First-principles data

TASK run on rock-salt TiN (space group Fm-3m) finished: electronic density of states near the Fermi level (within about 0.4 eV) = 0.390 states/eV per atom
r2SCAN+D4 run on RbAg3Se2 (space group P-3m1), Cl substituting for Se, 1 in 12 finished: computed maximum gap around the Fermi energy = 0.943 eV, computed energy gap between occupied and unoccupied states = 0.373 eV
DFT-r2SCAN run on YScInN3 (space group P4/nmm), (100) surface, 8.3 Å film finished: valence band maximum below the vacuum level = 3.66 eV
MACE-MPA-0 (machine-learned potential) run on FeNb2B2 (space group P4/mbm, tetragonal) finished: formation energy per atom = -0.61 eV atom⁻¹
DFT-r2SCAN run on KAuCl4 (space group P21/c), (001) surface, 18.1 Å film finished: electron affinity = 5.06 eV
DFT-r2SCAN run on ZrSiO4 (space group I41/amd) finished: formation energy per atom = -3.47 eV atom⁻¹ [experiment: formation enthalpy = -2033.4 kJ/mol (zircon)]
DFT-PBEsol run on NiZrSi (space group P4/nmm, tetragonal), Cu-on-Ni substitution (Cu_Ni), site fraction 1/8 finished: ΔE_sub = 0.63 eV
DFT-HSE06 run on AlPt2CaGe (space group P4/nmm, tetragonal), (100) surface, 6.1 Å slab finished: computed Eg = 0.00 eV
SCAN+rVV10 run on SnAgDy (space group P63mc, hexagonal), (10-10) surface, 4.1 Å slab finished: electron spin polarization in an energy window around EF = -65.59 %, largest atomic spin magnetic moment = 4.519 μB
BEEF-vdW run on Zn2AuMg3 (space group P4/mmm, tetragonal), (110) surface, 9.3 Å slab finished: surface energy γ = 0.75 J/m²
DFT-HSE06 run on TaTi2, (10-11) film, around 9 Å in thickness finished: electronic density of states near the Fermi level (within about 0.2 eV) = 1.293 states/eV per atom
DD-PBE0 run on ordered Cd0.4Zn0.6S0.2Se0.8 (space group C2, monoclinic), neutral Se vacancy (V_Se) (next to 1 Cd and 3 Zn), supercell of 40 atoms finished: computed maximum gap around the Fermi energy = 2.211 eV, computed energy gap between occupied and unoccupied states = 2.211 eV
DFT-HSE06 run on Ag4Pt (space group I4/m, tetragonal) finished: electronic density of states near the Fermi level (within about 0.4 eV) = 0.231 states/eV per atom
MS1 run on ordered In0.25Al0.75Te (space group P63mc, hexagonal), Si-on-Al substitution (Si_Al) (site 2 of 3), site fraction 1/18 (remark: doubtful: the moment doesn't fit the electron count, so bands are partly filled on this k-mesh) finished: total spin moment per cell = 0.591 μB, largest atomic spin magnetic moment = 0.020 μB
DFT-PBEsol run on GaNi2Y (space group R-3m, rhombohedral) finished: electronic density of states near the Fermi level (within about 0.2 eV) = 0.594 states/eV per atom, average Fermi velocity = 4.898 10⁵ m/s, Hill shear modulus = 45.49 GPa, Hill Young's modulus EH = 118.8 GPa, c11 = 212.6 GPa, c12 = 88.77 GPa
DFT-HSE06 run on Ir5W4Ta (space group P4/mmm, tetragonal), (110) surface, 7.8 Å slab (remark: doubtful: it includes the strain energy of another functional's geometry) finished: surface energy γ = 3.80 J/m²
DFT-HSE06 run on Pb2ScLiO6 (space group R3, rhombohedral), In-on-Pb substitution (In_Pb) (site 1 of 2), with 12.5% indium (remark: doubtful: the cells may be in different spin or electronic states, so their differences needn't come from the stated change) finished: computed maximum gap around the Fermi energy = 1.877 eV, computed energy gap between occupied and unoccupied states = 0.000 eV
PBEsol+DMFT run on PdRb2I2Br4 (space group I4/mmm, tetragonal), neutral antisite I on the Br sublattice (I_Br), supercell of 36 atoms finished: largest screened d-shell local moment in the paramagnetic phase = 0.019 μB, largest equal-time local magnetic moment of any d shell = 0.870 μB
DFT-PBEsol run on SnNi2Pu2 (space group P4/mbm, tetragonal) (remark: not the ground state) finished: a-axis lattice constant = 7.018 Å, c-axis lattice parameter = 3.814 Å, mass per unit volume = 12.80 g/cm3, average nearest-neighbor distance ⟨dNN⟩ = 2.647 Å, minimum distance between any two atoms = 2.466 Å
DFT-HSE06 run on CuRu4Ti5 (space group P4/m, tetragonal), (110) surface, 14.4 Å slab finished: computed Eg = 0.00 eV
DFT (LDA) run on HgMnRb2Cl6 (space group Fm-3m, cubic), (100) surface, 7.2 Å slab (remark: not the ground state; doubtful: it includes the strain energy of another functional's geometry) finished: surface energy γ = 0.40 J/m²
DFT-HSE06 run on ScAsTe (space group P4/nmm, tetragonal), (100) surface, 7.8 Å slab finished: WF = 4.98 eV
BEEF-vdW run on Li6CuB4O10 (space group P1), neutral O vacancy (site 9 of 10), 42-atom cell (remark: doubtful: the moment doesn't fit the electron count, so bands are partly filled on this k-mesh) finished: total spin moment per cell = 0.719 μB, largest atomic spin magnetic moment = 0.276 μB
optPBE-vdW run on AuMgKSe2 (space group P2/c, monoclinic), neutral antisite Mg on the Au sublattice (Mg_Au), 30-atom cell, chemical potentials of the pure elements (remark: doubtful: it includes the strain energy of another functional's geometry) finished: energy of formation = -0.48 eV